First-principles data

Q: What does DFT (r2SCAN) give for the Ti-Pt-Cd compound Ti6PtCd (space group Pm-3)?
A: The average volume per atom is 16.6 A^3/atom.

Q: What does hybrid DFT (HSE06) give for the sodium scandium oxide NaScO2 (space group Cmme)?
A: The theoretical minimum vertical gap between the valence and conduction bands is 5.51 eV.

Q: What does r²SCAN+rVV10 give for the sodium tin chloride NaSnCl3 (space group R3c)?
A: The maximum thickness-shear mode (TSM) coupling k² is 38.5 %.

Q: What does anisotropic Eliashberg theory in PBEsol give for Nb3N4 (space group P-6m2)?
A: The superconducting transition temperature from anisotropic Eliashberg theory is 8.3 K.

Q: What does DFT (r2SCAN) give for Hf2N2S (space group P6_3/mmc)?
A: The average volume per atom is 14.2 A^3/atom.

Task: estimate the phonons alone in r²SCAN, at 300 K result for Zr2CuSb3 (space group P-4m2).
Answer: electron λ_mfp(300 K) 5.9 nm

Task: estimate the r²SCAN+rVV10 result for the lithium silver telluride LiAgTe2 (space group Pnma).
Answer: density ρ 5.95 g/cc, energy relative to competing phases 35 meV/atom and crystal binding energy relative to isolated atoms 2.89 eV per atom

Task: estimate the hybrid DFT (HSE06) result for the potassium platinum sulfide K2PtS2 (space group Immm).
Answer: theoretical minimum vertical gap between the valence and conduction bands 3.05 eV and theoretical electronic band gap E_g with SOC included 2.39 eV

Task: estimate the r²SCAN+rVV10 result for NaLi2NbSe4 (space group P-1).
Answer: average volume per atom 21.7 A^3/atom

Q: What does r²SCAN with independent particles and G0W0's gap, at 589 nm give for Mo2Sb3O12B (space group P1) (gap: G0W0, wavelength: 589, thickness: 500)?
A: The refractive index at 589 nm (for photon energies below the direct gap) is 2.11 and the double refraction at 589 nm (if that is longer than the direct-gap wavelength) is 0.124.

Task: estimate the DFT (r2SCAN) result for the thallium bismuth molybdenum oxide TlBiMo2O8 (space group I222).
Answer: density ρ 6.05 g/cc and crystal binding energy relative to isolated atoms 5.06 eV per atom

Task: estimate the DFT (r2SCAN) result for LiZn2Ge (space group Fm-3m).
Answer: width of the spectral range with hyperbolic behavior 0.00 eV, chroma C* 2, lightness index L* 90, a* (redness/greenness) -2, CIELAB b* 0.00 and minimum plasma frequency over polarization directions 7.93 eV

Task: estimate the DFT (r2SCAN) result for the calcium titanium nitride CaTi2N2 (space group I4/mmm).
Answer: average volume per atom 14.0 A^3/atom

Q: What does DFT (r2SCAN) give for the cesium tin bismuth arsenide Cs2SnBiAs (space group Ima2)?
A: The magnetic moment is 0.00 Bohr magnetons per atom.

Q: What does r²SCAN+U give for the calcium magnesium molybdenum oxide Ca2MgMoO6 (space group P2_1/c)?
A: The ΔE_f is -2.87 eV per atom.

Task: estimate the DFT (r2SCAN) result for Mg2Ti3B2O4 (space group R-3m).
Answer: average volume per atom 9.3 A^3/atom